{"compound": "zinc aluminate spinel", "space_group": "Fd-3m, cubic", "system": "uniaxially strained by -2.25% along [110]", "method": "PET-OMAD-S (machine-learned potential)", "lowest optical-branch frequency at the BZ center (negative for an imaginary mode) [1/cm]": 181.4}
{"compound": "monoclinic Na2NiZnO4", "space_group": "P2/m, monoclinic", "system": "uniaxially strained by +2.4% along [100]", "method": "DFT (r2SCAN)", "lowest optical-branch frequency at the BZ center (negative for an imaginary mode) [1/cm]": 115.3}
{"compound": "monoclinic Cu2CdSiO4", "space_group": "C2/m, monoclinic", "method": "SevenNet-l3i5 (machine-learned potential)", "lowest optical-branch frequency at the BZ center (negative for an imaginary mode) [1/cm]": 80.85}
{"compound": "BC8 silicon", "method": "WC", "lowest optical-branch frequency at the BZ center (negative for an imaginary mode) [1/cm]": 149.9}
{"compound": "cubic KAg3ZrSe4", "space_group": "P-43m, cubic", "system": "uniaxially strained by +0.8% along [110]", "method": "HISS", "lowest optical-branch frequency at the BZ center (negative for an imaginary mode) [1/cm]": 39.39}
{"compound": "tetragonal ScPt2Cu", "space_group": "I4/mmm, tetragonal", "method": "PET-MAD-S 1.6 (machine-learned potential)", "lowest optical-branch frequency at the BZ center (negative for an imaginary mode) [1/cm]": 99.67}
{"compound": "trigonal CdZn7S5Se3", "space_group": "P3m1, trigonal", "method": "DFT (r2SCAN)", "lowest optical-branch frequency at the BZ center (negative for an imaginary mode) [1/cm]": 25.67, "orientation-averaged phonon thermal conductivity at 300 K [W/mK]": 7.316, "phonon thermal conductivity perpendicular to the c-axis at 300 K [W/mK]": 8.349, "lattice thermal conductivity κL along c at 300 K [W/mK]": 5.248, "κl,avg (300 K, no isotope scattering) [W/mK]": 7.616}
{"compound": "Sc3GaAl2N6", "space_group": "P3m1", "system": "on the lattice of In3GaAl2N6", "method": "MACE-MPA-0 (machine-learned potential)", "lowest optical-branch frequency at the BZ center (negative for an imaginary mode) [1/cm]": 64.36}